## trigonal Sn3S3Se2Te (P3m1, No. 156)
r2SCAN+D3(BJ) results
density of states within about 0.2 eV of the Fermi level: 0.134 states/eV per atom

## NbCo2Al6 (Fmmm), on the lattice of NbRu2Al6
GGA-PBEsol results
density of states within about 0.2 eV of the Fermi level: 0.770 states/eV per atom

## LaIr2Al2 (I4/mmm)
SCAN results
density of states within about 0.2 eV of the Fermi level: 0.507 states/eV per atom

## monoclinic Ca2IrAlO6 (C2/m, No. 12)
LDA+SOC results
density of states within about 0.2 eV of the Fermi level: 0.442 states/eV per atom
largest spin moment on one atom: 0.000 μB

## NaCl-type InP
GGA-PBEsol results
density of states within about 0.2 eV of the Fermi level: 0.526 states/eV per atom
mean Fermi velocity: 7.544 10⁵ m/s

## monoclinic AlInN2 (P21/m, No. 11)
v2-sregTM results
density of states within about 0.2 eV of the Fermi level: 0.199 states/eV per atom

## Ge4SiC (P3m1)
rSCAN results
density of states within about 0.2 eV of the Fermi level: 0.080 states/eV per atom

## Y2Sn (P4/nmm)
HSE results
density of states within about 0.2 eV of the Fermi level: 0.378 states/eV per atom
shear modulus (Hill average): 42.09 GPa
Young's modulus (Hill average): 102.5 GPa
elastic constant C11: 96.82 GPa
elastic constant C12: 41.81 GPa
elastic constant C13: 30.87 GPa

## tetragonal Zr2MnIr2NiAl2 (P-4m2, No. 115)
DFT-LDA results
density of states within about 0.2 eV of the Fermi level: 0.509 states/eV per atom

## cubic VNi7 (Fm-3m, No. 225)
OFR2 results
density of states within about 0.2 eV of the Fermi level: 1.172 states/eV per atom
spin polarisation near the Fermi level: -47.61 %
largest spin moment on one atom: 0.761 μB

## orthorhombic CrNi5 (Cmmm, No. 65)
DFT-LDA results
density of states within about 0.2 eV of the Fermi level: 1.413 states/eV per atom
spin polarisation near the Fermi level: 12.81 %
largest spin moment on one atom: 0.642 μB

## orthorhombic Hf2PdO (Cmcm, No. 63), with the lattice vectors of Hf2PdN
r²SCAN results
density of states within about 0.2 eV of the Fermi level: 0.328 states/eV per atom

## tetragonal Fe2PtCoNi4 (P4/mmm, No. 123)
mBEEF results
density of states within about 0.2 eV of the Fermi level: 0.507 states/eV per atom
spin polarisation near the Fermi level: -44.32 %
largest spin moment on one atom: 3.213 μB

## Zr4IrRhCo2 (Amm2)
r²SCAN results
density of states within about 0.2 eV of the Fermi level: 0.465 states/eV per atom

## monoclinic Au3AgSn3 (Cm, No. 8)
AM05 results
density of states within about 0.2 eV of the Fermi level: 0.349 states/eV per atom

## SnSeS (P2/m)
r²SCAN results
density of states within about 0.2 eV of the Fermi level: 0.095 states/eV per atom

## tetragonal Rb2Sc2Bi2Te (I4/mmm, No. 139)
GGA-PBEsol results
density of states within about 0.2 eV of the Fermi level: 0.352 states/eV per atom

## monoclinic BePbPSb (Cc, No. 9), with the lattice vectors of BeSnPSb
HISS results
density of states within about 0.2 eV of the Fermi level: 0.015 states/eV per atom

## TiPtAl (P63/mmc)
DFT-LDA results
density of states within about 0.2 eV of the Fermi level: 0.681 states/eV per atom

## rhombohedral NiCo4Ge2 (R-3m, No. 166), -1.5% biaxial strain parallel to (0001)
BEEF-vdW results
density of states within about 0.2 eV of the Fermi level: 0.930 states/eV per atom
spin polarisation near the Fermi level: -32.64 %
largest spin moment on one atom: 0.616 μB

## tetragonal Mn2Al (I4/mmm, No. 139)
WC results
density of states within about 0.2 eV of the Fermi level: 0.943 states/eV per atom
mean Fermi velocity: 2.128 10⁵ m/s

## tetragonal RhPt5 (P4/mmm, No. 123), ε_biax = +4.5% in the (001) plane, all other strains zero
r2SCAN-L results
density of states within about 0.2 eV of the Fermi level: 2.089 states/eV per atom

## trigonal Hf2O (P-3m1, No. 164)
HSE results
density of states within about 0.2 eV of the Fermi level: 0.182 states/eV per atom
mean Fermi velocity: 8.146 10⁵ m/s

## cubic TiAgNiGa (F-43m, No. 216)
LAK results
density of states within about 0.2 eV of the Fermi level: 0.468 states/eV per atom
mean Fermi velocity: 3.369 10⁵ m/s